Task: estimate the r2SCAN+rVV10 on rev-vdW-DF2 geometries result for an ordered monolayer of the phosphonic acid C18H39O3P (R-PO(OH)2 → RPO3H* + H*, R = octadecyl, H* on a surface anion) on bare wurtzite ZnO(10-10) (remark: not checked against measurements; a small difference, which magnifies errors; at one density or more, protons moved, so the layer isn't quite the equation's product).
Answer: differential reaction energy per molecule from 2.39 to 2.98 molecules/nm² (negative = favorable) -5.0 eV

Task: estimate the ωB97M-V/SMD//B3LYP-D4 with 12 explicit outer waters result for HS⁻ binding to [Fe(H2O)6]³⁺ in water (giving [Fe(HS)(H2O)5]²⁺ + H2O) (ligand, in any protonation state: sulfide) (remark: this method missed its lab check; the method's mean absolute error on like measurements is 1.8 log units).
Answer: log10 of the complex formation constant at 25 °C 6.3 and standard molar Gibbs energy of reaction at 25 °C -36.0 kJ mol⁻¹

Task: estimate the PBEsol on r2SCAN geometries result for vacancy-assisted cobalt migration in NbB2 [P6/mmm] (on Nb's site, paired with a vacancy of Nb) (remark: the same calculation in r2SCAN missed its lab check; an upper bound; a lower path may be missing).
Answer: diffusion activation energy at constant vacancy concentration 4.98 eV

Task: estimate the BEEF-vdW on rev-vdW-DF2 geometries result for an ordered monolayer of the silanetriol C18H40O3Si (O-H* + R-Si(OH)3 → O-Si(OH)2R* + H2O, R = octadecyl) on 4H-SiC(0001), with one OH on each top Si atom (4.88 molecules per nm², 2 per cell) (remark: not checked against measurements; on the hexagonally stacked one of this polytype's two terraces; the silanes aren't cross-linked).
Answer: monolayer formation energy per molecule from the uncoated substrate and the vapor (negative values favorable) -0.34 eV

Task: estimate the r2SCAN+rVV10 result for a surface O atom (bonded to 2 Hf, and to Hf of the adsorbate; 0.6 Å below the adsorbate-free surface's top heavy atom) beside the adsorbed product of the step O-H* + O-Hf(OH)3* → (O)2Hf(OH)2* + H2O (earlier: HfCl4 binds at O-H and loses Cl as HCl, then H2O replaces the grafted group's Cl with OH, releasing HCl (three times)) on hydroxylated monoclinic HfO2 (-111) facet with 2.3 terminal OH and 2.3 μ-OH groups per nm² (coverage 0.76 per nm²) (remark: the product may have lower forms).
Answer: O-Hf bond length (min) 2.07 angstrom, longest O-Hf bond distance 2.26 angstrom and interatomic distance of the O-Hf bond (substrate to adsorbate) 1.93 angstrom

Q: What does r2SCAN+rVV10 give for one CO2 molecule in borophosphosilicate glass with three B and two P to 14 Si (modelled as Si28B6P4O75) (at one cell's lowest site, centred 2.88 Å from the nearest atom of the undisturbed glass, closest contact O to B 2.71 Å) (remark: not checked against measurements; the glass is a bond-switching model)?
A: The energy of solution from the gas phase (negative if energetically favourable) is -0.40 eV and the zero-point vibrational energy (ZPVE) correction to the solution energy is 0.03 eV.

Q: What does PBE0-D3(BJ) give for gaseous SiCl4(thf) (thf: tetrahydrofuran)?
A: The permanent dipole moment is 2.27 D, the HOMO eigenvalue is -7.23 eV, the calculated ε_LUMO − ε_HOMO is 6.52 eV, the zero-point vibrational energy (ZPVE) is 329.1 kJ mol⁻¹, the entropy at 298 K and standard pressure is 493 J/(mol K) and the harmonic frequency of the mode with the highest IR intensity is 600 1/cm.

Q: What does optB88-vdW//rev-vdW-DF2 give for AlI* on Al-terminated θ-CuAl2(001) (remark: the same calculation in rev-vdW-DF2 missed its lab check)?
A: The adsorption energy ΔE_ads (exothermic negative) is -1.86 eV and the formation energy (reference species: Al(s), HI(g), H2(g)) is -1.54 eV.

Task: estimate the one-shot HSE06 on r2SCAN+rVV10 orbitals and geometries result for a vacuum-separated ZrO2 (112) slab containing 8 cation planes and constructed from the tetragonal structure (space group P42/nmc) (indexed on a 3.6 × 3.6 × 5.2 Å cell, with 3 × (O replaced by NH) on each face per 37 Å² cell) (remark: not checked against measurements; sensitive to the arrangement of H; the k-mesh can miss a band edge).
Answer: electron affinity from the bulk CBM, averaged over both surfaces 0.50 eV

Task: estimate the HSE06 on r2SCAN+rVV10 geometries result for layered hexagonal (held flat) ZnO with Li on 8.33% of the cation sites and Ga on 8.33% of the cation sites (stress-free, one quasi-random Zn40Li4Ga4O48 cell) (remark: not checked against measurements).
Answer: ΔE relative to wurtzite 92.6 meV per formula unit

Task: estimate the rev-vdW-DF2 on r2SCAN+rVV10 geometries result for a single Ne atom on a pristine freestanding 1H-MoSe2 monolayer (remark: r2SCAN+rVV10 missed its lab check on the few such cases measured).
Answer: adsorption energy at the physisorption minimum (negative for binding) -0.034 eV and energy of the local minimum inside the opening referenced to the gas-phase species 6.65 eV

Q: What does RPBE ΔSCF on r2SCAN+rVV10 geometries give for an O atom (bonded to N, and to Si of the surface) of intact adsorbed Co(CO)3(NO) on adsorbate-free CoSi2(111) cut to expose an intact Si-Co-Si sandwich layer (coverage 0.91 per nm²) (remark: its lab check passed, but had no case like this; at best metastable, as a reacted form is lower)?
A: The BE(O 1s) relative to the Fermi edge with single-line experimental calibration is 530.93 eV.